L-Mg2NF, under biaxial strain of +1% in the (110) plane / HSE06@PBE / theoretical E_gap 3.42 eV
Bi4S3OCl4 in P3m1, trigonal / HSE06 hybrid DFT / theoretical smallest valence-to-conduction band gap at the same k-point 2.537 eV / reciprocal of the direction-averaged inverse hole effective mass 0.699 m_0